DFT results

Within r²SCAN, intergranular diffusion of Zn along the Σ9 (221)[1-10] symmetric tilt boundary in fcc Rh (remark: this method missed its lab check) is found to have an energy of substitutional Zn relative to the lowest-energy Zn configuration there of 0.00 eV, an energy difference between the substitutional Zn–vacancy pair on Rh sites and the most stable state of Zn there of 1.07 eV and a relative energy of the Zn interstitial or interstitialcy, referenced to the most stable Zn state there of 1.12 eV. Within RPBE, diffusion of zinc in bulk ruthenium (remark: the same calculation in r2SCAN missed its lab check) is found to have an energy of substitutional Zn relative to the lowest-energy Zn configuration there of 0.00 eV and an energy difference between the substitutional Zn–vacancy pair on Ru sites and the most stable state of Zn there of 2.39 eV.